Within r²SCAN+rVV10 on rescaled rev-vdW-DF2 geometries, Al substituting for one Rh atom in the first layer of the Rh(110) surface (remark: the same calculation in rev-vdW-DF2 missed its lab check on pure metals; reference state: run without spin, though it may be magnetic) is found to have a segregation energy (from the like site 5.2 Å deep, negative if this site is favored) of -0.46 eV.
Within r²SCAN+rVV10, perovskite-phase SrTiO₃ with 1 indium and 1 tantalum co-substituted for titanium in every 8 formula units (most favorable arrangement found, cell and ions relaxed, space group P1, referred to pseudo-cubic axes a ≤ b ≤ c) (remark: this method missed its lab check; functionals give different space groups; the cell is polar, so this may be a frozen ferroelectric's response; omits the quantum motion that keeps real SrTiO3 non-polar) is found to have a soft-mode frequency along a of 43 cm-1, a soft-mode frequency along b of 43 cm-1, a soft-mode frequency along c of 143 cm-1, a soft-mode share of the ionic permittivity along a of 0.16, a soft-mode share of the ionic permittivity along b of 0.13 and a soft-mode share of the ionic permittivity along c of 0.10.
HF on the 2×1 Ge(100) surface, each dimer half SH- and half H-terminated, with the SH ends all on one side of the row (non-dissociative adsorption, θ = 0.78 nm⁻²) was studied in r²SCAN+rVV10, where its net Bader charge on the adsorbate equals -0.10 e and its vacuum level shift on adsorption equals -0.08 eV.
Within rev-vdW-DF2//r²SCAN+rVV10, the reaction [C4H9S]* + Hf(NMe2)4 → NMe2* + [C4H9S]Hf(NMe2)3 (Hf(NMe2)4 = tetrakis(dimethylamido)hafnium) at a full inhibitor layer of butanethiol (bound by BuSH + OH* → C4H9S* + H2O; 5.2 per nm²) on a-InGaZnO₄ with a surface OH coverage of 6.9 per nm² (supercell area of 1.16 nm²) (remark: not checked against measurements; a higher saddle may lie on the way; from a constrained structure, not a true saddle; one patch of a glass that a learned potential made; the slab has a lower form) is found to have a transition-state energy (relative to the separated reactants) of 1.85 eV and an activation barrier (from the adsorbed state) of 2.51 eV.
Within LAK on r²SCAN geometries, an O atom (bonded to 2 In and 1 Ga; 3.51 Å from the defect) at an O vacancy (charge +2; the missing O was bonded to 2 In and 1 Ga; nearest metals In at 2.2 Å, In at 2.4 Å, Ga at 2.8 Å, Ga at 3.1 Å and Ga at 3.4 Å) in indium gallium oxide (amorphous, 1 In per 1 Ga) (remark: such values missed their lab check; a learned potential made the glass; includes a lasting rearrangement of the glass) is found to have a quadrupole coupling C_Q of ¹⁷O of 5.35 MHz.
Within HSE06 on r²SCAN+rVV10 geometries, Hf₀.₇₅Zr₀.₂₅O₂, polar orthorhombic Pca21 structure, O sublattice 3.12% vacant with no charge compensation (stress-free, one Hf₂₄Zr₈O₆₂ SQS, most favourable unconstrained ferroelectric reversal path identified in a cell of 32 f.u.) (remark: not checked against measurements; a path that begins at a vacancy wasn't tried) is found to have a switching barrier of 65.4 meV per formula unit.
Within HSE06-D3(BJ) on r²SCAN+rVV10 geometries, a bilayer of MoSSe (S-Mo-Se from the bottom) in AbA BaB stacking (sites labeled bottom to top, uppercase for anions and lowercase for cations) (remark: not checked against measurements) is found to have an electrostatic potential step (vacuum above minus below) of 1499.5 mV.
The reaction HCOOH → O2CH* + H* (by O-H scission) on a-Al₂O₃ with a surface OH coverage of 7.2 per nm² (in-plane cell area 1.11 nm², pressure of the gas 10 Pa) was studied in transition-state theory on r²SCAN+rVV10 (remark: this method missed its lab check on sticking probabilities; includes a surface proton's move; one patch of a glass that a learned potential made; the slab has a lower form; with estimated vibrations), where its log10 of the prefactor of the reaction from the adsorbed state in s⁻¹ (250 °C) equals 13.1 and its log10 of the rate constant of the reaction from the adsorbed state in s⁻¹ (250 °C) equals 10.9.